ScGa₂BN₄ in P3m1, No. 156 was studied in r2SCAN+SOC, where its mean atomic volume equals 11 Å³ per atom.